Calculated properties

We ran HSE06 on Cu$_{12}$Zn$_6$Ge$_5$TeSe$_{24}$ in C2, no. 5 and found that its density is 5.43 g/cm³ and its energy above competing phases is 25 meV/atom. When Nb2Ag2Hg7Pb5S4 in P3m1 is calculated with r²SCAN, the density is 10.16 g/cm³, the cohesive energy is 2.74 eV/atom and the states at Fermi level is 0.402 per eV per atom. When NiCu$_4$C$_4$ in P$\bar{3}$m1, no. 164 is calculated with r²SCAN, the density is 6.05 g/cm³, the energy above competing phases is 120 meV/atom, the cohesive energy is 5.51 eV/atom and the states at Fermi level is 0.23 per eV per atom. When K$_6$MgTa$_2$(PO$_4$)$_6$ in R$\bar{3}$, no. 148 is calculated with r²SCAN+rVV10, the density is 3.34 g/cm³, the energy above competing phases is 8 meV/atom and the cohesive energy is 5.57 eV/atom. We ran r²SCAN on Tm$_3$Ni$_6$Al$_2$ in Im$\bar{3}$m, no. 229 and found that its density is 8.99 g/cm³, its energy above competing phases is -28 meV/atom and its states at Fermi level is 0.47 per eV per atom. We ran r²SCAN on Ni$_4$Ga$_3$Ge$_4$ in R3m, no. 160 and found that its density is 7.68 g/cm³, its cohesive energy is 4.12 eV/atom and its states at Fermi level is 0.301 per eV per atom. We ran r²SCAN on Fe$_8$AuB$_8$ in Pmmn, no. 59 and found that its density is 8.25 g/cm³, its energy above competing phases is 27 meV/atom, its cohesive energy is 5.53 eV/atom and its states at Fermi level is 0.45 per eV per atom. We ran r²SCAN+rVV10 on CrNb$_4$V$_2$SiO$_{20}$ in P2, no. 3 and found that its density is 4.14 g/cm³, its energy above competing phases is 12 meV/atom and its cohesive energy is 6.32 eV/atom. When Zr$_4$PbO$_2$ in P6$_3$/mmc, no. 194 is calculated with r²SCAN, the density is 8.42 g/cm³, the energy above competing phases is 212 meV/atom, the cohesive energy is 6.06 eV/atom and the states at Fermi level is 0.36 per eV per atom. We ran r²SCAN+rVV10 on Sc$_3$Ge$_6$SbTe$_{12}$ in P$\bar{1}$, no. 2 and found that its density is 5.80 g/cm³, its energy above competing phases is 53 meV/atom and its cohesive energy is 3.67 eV/atom. When Pb3Ru3O10 in P-3m1 is calculated with r²SCAN, the density is 8.76 g/cm³, the energy above competing phases is -4 meV/atom, the cohesive energy is 4.73 eV/atom and the states at Fermi level is 0.25 per eV per atom. We ran r²SCAN on Sr$_2$Ni$_2$SiP in Cmc2$_1$, no. 36 and found that its density is 4.59 g/cm³, its energy above competing phases is 50 meV/atom, its cohesive energy is 4.27 eV/atom and its states at Fermi level is 0.52 per eV per atom. We ran r²SCAN+rVV10 on Cs4TaV2PN8 in I-42d and found that its density is 5.65 g/cm³, its energy above competing phases is -12 meV/atom and its cohesive energy is 4.94 eV/atom. When SrHfN$_2$ in P6$_3$/mmc, no. 194 is calculated with r²SCAN, the density is 8.62 g/cm³, the energy above competing phases is 13 meV/atom and the cohesive energy is 6.04 eV/atom. We ran r²SCAN on CaIrSi in P4/nmm and found that its density is 7.33 g/cm³, its energy above competing phases is 34 meV/atom, its cohesive energy is 5.50 eV/atom and its states at Fermi level is 0.47 per eV per atom. We ran r²SCAN on CaCuN in P4$_2$/mmc, no. 131 and found that its density is 4.31 g/cm³, its energy above competing phases is -62 meV/atom and its cohesive energy is 4.25 eV/atom.